Simulation summary

Ru(0001)-p(2×2)-O (θ = 1/4, hcp sites), surface Ru atom (bonded to O and 9 Ru, and to Cl of the adsorbate; 1.1 Å below the adsorbate-free surface's top heavy atom; one of 2 alike) beside intact adsorbed WCl5, surface coverage 0.99 nm⁻² | r²SCAN ΔSCF on r²SCAN+rVV10 geometries (remark: its lab check passed, but had no case like this) | Ru 3d5/2 BE (vs. E_F, one-point calibration to experiment): 280.13 eV | ruthenium 3d5/2 core-electron binding energy shift (ΔCEBE) from the same level in the substrate: 0.14 eV | Ru 3d5/2 BE shift from the substrate line (initial-state part only): 0.19 eV | Ru 3d5/2 final-state shift vs. the substrate line: -0.05 eV